TiV2O4 (Cmmm), (201) face, on: cation by r2SCAN+U -> adsorption energy for CO bound to a cationic metal or metalloid centre -1.02 eV, adsorption energy for H2O bound to a cationic metal or metalloid centre -0.84 eV, cation-site adsorption energy of CO relative to that of H2O -0.18 eV
CuMn2O5 (C2/c) by r2SCAN+U+rVV10 -> ρ_calc 5.43 g cm⁻³, energy above the convex hull of competing phases 75 meV/atom